Task: estimate the TASK result for an O vacancy with added 2 F near the interface of SiO2 on Si0.75Ge0.25(001) strained to Si (within Si0.75Ge0.25, 0.3 Å from interface no. 1) (remark: one site in one model; one charge is only metastable; includes a wider rearrangement of the stack; the same calculation in HSE06 missed its lab check).
Answer: defect transition level (+2/+1) above E_V of Si0.75Ge0.25 -0.30 eV, defect transition level (+2/0) above E_V of Si0.75Ge0.25 -1.22 eV and defect transition level (+1/0) above E_V of Si0.75Ge0.25 -2.13 eV

Task: estimate the TASK result for B_Si + H near the HfO2/SiO2/Si0.75Ge0.25(001) interface, Si0.75Ge0.25 pseudomorphically strained to Si (7.3 Å into Si0.75Ge0.25 from interface 1 (top (001) face of Si0.75Ge0.25, in contact with SiO2)) (remark: one site in one model; one charge is only metastable; the passivant doesn't stay bonded at the defect; the same calculation in HSE06 missed its lab check).
Answer: defect transition level (0/-2) above E_V of Si0.75Ge0.25 1.10 eV and defect transition level (-1/-2) above E_V of Si0.75Ge0.25 1.08 eV

Task: estimate the HISS result for a Si vacancy with added 2 H near the interface of pseudomorphic Si0.75Ge0.25 on Si(001) (3.4 Å from interface 1 on the Si side) (remark: one site in one model; the same calculation in HSE06 missed its lab check).
Answer: defect transition level (+1/0) above E_V of Si0.75Ge0.25 0.00 eV and defect transition level (0/-1) above E_V of Si0.75Ge0.25 0.78 eV